DFT results

r²SCAN predicts that Au3In5Sb (space group Imm2) has a density of states within about 0.2 eV of the Fermi energy of 0.299 states/eV per atom. MS0 gives the (100) surface of Pd2CuAl (space group I4/mmm) (10.0 Å film) a density of states within about 0.2 eV of the Fermi energy of 0.356 states/eV per atom. r2SCAN+SOC gives tetragonal AgAl intermetallic (space group P4/mmm, tetragonal) a density of states within about 0.2 eV of the Fermi energy of 0.323 states/eV per atom. HSE gives the (101) surface of Pt4Pd5Ge4 (space group I4/m) (11.1 Å film) a density of states within about 0.2 eV of the Fermi energy of 0.294 states/eV per atom.